DFT results

| Formula | Symmetry | Theory | Bulk modulus B [GPa] |
|---|---|---|---|
| Ni2Be2P | P-3m1 | r²SCAN | 167 |
| ZrNi2Al4Si | I4/mmm | r²SCAN+rVV10 | 137 |
| Ba2CdTaO6 | Fm-3m | r²SCAN | 121 |
| MnNbO4 | P-1 | r²SCAN+U | 162 |